{"formula": "Hf2N (dihafnium nitride)", "sg": "R-3m", "xc": "HSE06", "remark": "doubtful: it includes the strain energy of another functional's geometry", "relative energy E_rel (reference: P-3m1 structure) [meV per atom]": 113.6}